| formula | system | theory | remark | ¹⁷O quadrupole coupling constant (C_Q) [MHz] |
|---|---|---|---|---|
| amorphous mixed oxide of indium, gallium and zinc in the atomic proportions 1:2:1 | O atom (bonded to 2 In, 1 Ga and 1 Zn; 3.13 Å from the defect) at an O vacancy (charge +2; the missing O was bonded to 1 In and 2 Ga; nearest metals In at 1.8 Å, Ga at 2.1 Å, Ga at 2.9 Å, Zn at 3.2 Å and Ga at 3.3 Å) | LAK on r2SCAN geometries | such values missed their lab check; a learned potential made the glass | 2.09 |